Calculations on the ligand transfer F* + Al(C2H5)3 → C2H5* + AlF(C2H5)2, which hands C2H5 to a top Si atom (originally bonded to 3 O and 1 F) on amorphous SiO2 with 4.1 F per nm² (1.45 nm² cell) with r²SCAN+rVV10 (remark: one patch of a glass that a learned potential made; the surface is metastable, as it has a lower form) yield an interatomic C-Si distance in the activated complex (bond made by the reaction) of 2.42 Å, an interatomic Al-F distance in the activated complex (bond made by the reaction) of 1.91 Å, an Al-C separation at the saddle point (bond broken in the reaction) of 2.05 Å, a F-Si separation at the saddle point (bond broken in the reaction) of 1.70 Å and a lower bound on ν‡, the imaginary frequency at the saddle point of 118 cm^-1.